First-principles data

[r2SCAN (VASP)] germanium (Ge) in No. 227, substitutional N on the Ge site at the (111) intrinsic stacking fault, charge 0, with its carrier, as in a heavily doped crystal: defect relaxation volume away from the fault, in the bulk-like region = -21.6 Å³